Computed values

[MACE-MPA-0 (machine-learned potential)] rock-salt scandium monosulfide, (001) biaxial strain, ε∥ = +2%, ε⊥ = 0: lowest zone-center optical phonon frequency (negative if imaginary) = 234.7 1/cm
[GGA-PBEsol] Ni₃Zr₂Hf [#38], uniaxial strain ∥ [100]: +1.2%: electronic DOS in a window of about ±0.4 eV centered on the Fermi energy = 0.784 states/eV per atom